CuNiPd₂ (P4/mmm, no. 123) | r²SCAN + spin-orbit coupling | mL(Pd) with spins along the c direction 0.023 Bohr magnetons | Pd orbital magnetic moment (spin quantization axis along a) 0.024 Bohr magnetons